* hexagonal lanthanum oxide, Hf on the La site neighboring Hf on the La site, charge -1, spin 1/2, about C1 symmetry, nucleus: La with 7 O at 2.31 to 2.79 Å, 3.84 Å from the atom with the most spin: HSE06 (remark: this charge is never the stable one; the cell is far too small for this state; the isotropic part lacks core polarization) isotropic part of the ¹³⁹La hyperfine tensor 20.6 MHz, anisotropic ¹³⁹La hyperfine coupling constant b (A∥ = a + 2b) -0.41 MHz